Computed values

With r²SCAN with a full core hole, we obtain for the O atom (of those within 4 Å) whose 1s level changes most at an O vacancy (charge +2) in amorphous In-Ga-Zn oxide (In:Ga:Zn = 1:3:6) (remark: such values missed their lab check; a learned potential made the glass; some sites aren't minima in HSE06; most sites include a lasting rearrangement of the glass) a shift of the centroid of the O K-edge absorption (relative to the same atom without the defect, mean over 37 sites) of -0.08 eV, a shift of the centroid of the O K-edge absorption (relative to the same atom without the defect, lowest of 37 sites) of -0.78 eV, a shift of the centroid of the O K-edge absorption (relative to the same atom without the defect, highest of 37 sites) of 0.42 eV, a scatter (1σ) of the shift of the centroid of the O K-edge absorption (over 37 sites) of 0.27 eV, a shift of the centroid of the O K-edge absorption (relative to the same atom without the defect, mean over the 4 sites where it's bonded to 2 Ga and 1 Zn) of -0.09 eV and a shift of the centroid of the O K-edge absorption (relative to the same atom without the defect, mean over the 3 sites where it's bonded to 2 Ga and 2 Zn) of -0.43 eV. Calculations on a Zn atom (bonded to 4 O; 3.57 Å from the defect) at interstitial H (charge +1; as a hydroxyl; nearest metals Ga at 2.4 Å, Zn at 2.6 Å, Ga at 3.2 Å, Zn at 3.4 Å and Zn at 3.6 Å) in amorphous Ga-Zn mixed oxide with a molar Ga-to-Zn ratio of 1:1 with r2SCAN meta-GGA (remark: not checked against measurements; a learned potential made the glass; includes a lasting rearrangement of the glass; without the cell's charged background, about 0.2 eV higher per unit of positive charge; with the core hole its sign may differ) yield an initial-state Zn 1s binding-energy shift (relative to its element's mean in the defect-free film) of -0.23 eV and an initial-state Zn 1s binding-energy shift (relative to the same atom without the defect) of 0.12 eV. With G0W0@ωB97X-D3(BJ)//ωB97X-D3(BJ), we obtain for gaseous CuH(acac) (name: (acetylacetonato)hydridocopper) (remark: not checked against measurements) a binding energy of occupied level 19 (counted from the highest, with levels of like energy grouped) of 13.9 eV, a binding energy of occupied level 20 (counted from the highest, with levels of like energy grouped) of 14.1 eV, a binding energy of occupied level 21 (counted from the highest, with levels of like energy grouped) of 14.4 eV, a binding energy of occupied level 22 (counted from the highest, with levels of like energy grouped) of 14.4 eV, a binding energy of occupied level 23 (counted from the highest, with levels of like energy grouped) of 14.5 eV and a binding energy of occupied level 24 (counted from the highest, with levels of like energy grouped) of 14.8 eV. Calculations on the (B$_{\mathrm{C}}$ + Be$_{\mathrm{Si}}$) complex in 4H-SiC (P6$_{3}$mc) (4H polytype, charge 0, spin 1/2, on the hexagonal site of Si and the quasi-cubic site of C, about Cs symmetry, nucleus: Si with 3 C at 1.87 to 1.90 Å and 1 B at 1.96 Å, 1.96 Å from the atom with the most spin, mean of 2 alike) with PBEsol on HSE06 geometries (remark: this charge is never the stable one; probably depends on the cell's size) yield a net spin on the atom (in its Voronoi cell) of 0.025 electrons. Calculations on the gas-phase reaction of Pt(CH$_{3}$)$_{2}$(CO) with SiH$_{2}$Cl$_{2}$ giving the oxidative-addition product PtH(SiHCl$_{2}$)(CH$_{3}$)$_{2}$(CO) with CCSD(T)//ωB97X-D3(BJ) (remark: the same calculation in ωB97M-V missed its lab check on transition metals' reaction enthalpies; the bond is only partly broken in the product) yield a reaction enthalpy at 298 K of -94.2 kJ/mol. With r2SCAN meta-GGA, we obtain for interstitial O near the interface of amorphous Hf0.5Zr0.5O2 on amorphous SiO2 (1.2 Å into the amorphous Hf0.5Zr0.5O2 from interface 1, bonded to 3 Zr at charge +1, bonded to 3 Zr at charge -2) (remark: one site in one model; a metastable level in HSE06; the glass itself may hold the carrier; includes a wider rearrangement of the stack; the defect moves or rebonds away from this site; not converged with the cell's size; the same calculation in HSE06 missed its lab check) a transition level above valence band of amorphous Hf0.5Zr0.5O2 (0/-1) of 0.83 eV. With DFT-LDA, we obtain for layered hexagonal (held flat) ZnO with Ca on 8.33% of the cation sites (clamped to the wurtzite phase's (0001) plane at +1% biaxial strain, one quasi-random Zn44Ca4O48 cell) (remark: not checked against measurements) an energy relative to the wurtzite film of 185.8 meV per formula unit. With HSE06 hybrid DFT, we obtain for Ag on Si's site in zinc-blende SiGe (F-43m) (an ordered alloy, charge +1, spin 1, about Cs symmetry, nucleus: Ge with 3 Si at 2.37 to 2.40 Å and 1 Ag at 2.53 Å, 4.16 Å from the atom with the most spin, mean of 2 alike) a net spin on the atom (in its Voronoi cell) of 0.255 electrons, a net s spin on the atom (in its PAW sphere) of 0.013 electrons, a net p spin on the atom (in its PAW sphere) of 0.137 electrons and a net d spin on the atom (in its PAW sphere) of 0.003 electrons. Calculations on one additional Ar atom incorporated in an amorphous TaN matrix (averaged over structural models) with r2SCAN meta-GGA (remark: not checked against measurements; a most stable site has a host atom moved to another place, and a lower one may have been missed; a learned potential made the glass) yield a zero-point correction to the solution energy at the most stable site (from Ar gas) of 0.04 eV. With DFT (PBEsol), we obtain for Co at the Σ5 (001) twist grain boundary in fcc Cu (1.56 solute atoms per nm²) (remark: the same calculation in r2SCAN missed its lab check; the functionals disagree on the sign) a segregation energy from its most stable site in bulk Cu (negative if bound) (most stable site) of 0.17 eV. Calculations on gaseous Rh(C4H6) (name: (butadiene)rhodium) with G0W0@ωB97X-D3(BJ)//ωB97X-D3(BJ) (remark: not checked against measurements) yield a binding energy of occupied level 13 (counted from the highest, with levels of like energy grouped) of 14.9 eV, a binding energy of occupied level 14 (counted from the highest, with levels of like energy grouped) of 16.8 eV, a binding energy of occupied level 15 (counted from the highest, with levels of like energy grouped) of 17.7 eV, a binding energy of occupied level 16 (counted from the highest, with levels of like energy grouped) of 20.4 eV, a binding energy of occupied level 17 (counted from the highest, with levels of like energy grouped) of 23.0 eV and a binding energy of occupied level 18 (counted from the highest, with levels of like energy grouped) of 25.5 eV. With HSE06 (partly with r²SCAN force constants) + T-matrix, we obtain for the Rh$_{\mathrm{In}}$ defect in ZnInGaO$_{4}$ (R3m) (ordered structure, neutral charge state) (remark: not checked against measurements; the real, disordered material conducts heat much less well) a lowest resonant phonon-scattering frequency (sharp or broad, from the scattering phase shifts) of 4.1 THz. Calculations on the gas-phase ligand exchange Rh(EtCp)(cod) + AlCl3 → Rh(cod)Cl + Al(EtCp)Cl2 (cod: 1,5-cyclooctadiene) with ωB97X-D3(BJ) yield a reaction entropy at 298 K and 1 bar of 32.0 J/(mol K) and a zero-point contribution to the reaction enthalpy of 0.1 kJ/mol. Calculations on the reaction N2H4 → NHNH2* + H* (dissociative adsorption) on clean rutile TiO$_{2}$(110) (slab model with a 1.15 nm² lateral cell) with rev-vdW-DF2//r²SCAN+rVV10 (remark: not checked against measurements; sensitive to the slab's thickness) yield an adsorption energy before reaction (negative if bound) of -1.78 eV and a reaction energy (from the separated reactants to the product) of -1.27 eV. Calculations on the Sc$_{\mathrm{Si}}$ defect in Si$_{2}$CN$_{4}$ (Aea2) with DD-RSH-CAM (remark: the carriers may be the host's own; a charge may not be stable; a further charge may be stable; this method missed its lab check) yield a highest stable charge of 1 e. Calculations on the reaction SiH4* + I* → SiH3* + HI* on Si-terminated Mo3Si(110) precovered with 5.9 I per nm² (1.35 nm² cell) with optB88-vdW//rev-vdW-DF2 (remark: the same calculation in rev-vdW-DF2 missed its lab check on clean surfaces' barriers; the clean surface was searched harder than the layer; it binds differently on the clean surface) yield an energy of the transition state less that on the clean surface, both relative to the gas of 1.94 eV.